DFT results

Formula; Case; Functional; Remark; Core-level O 1s binding-energy shift (relative to its element's mean in the defect-free film) [eV]
low-density amorphous InGaZnO4 (5.24 g/cm³); O atom (neighbours Ga at 1.83 Å (which has 4 O), Zn at 1.91 Å (3 O), In at 2.14 Å (6 O)), melt-quench model no. 3, without defects; r2SCAN ΔSCF; "not checked against measurements; a learned potential made the glass"; 0.11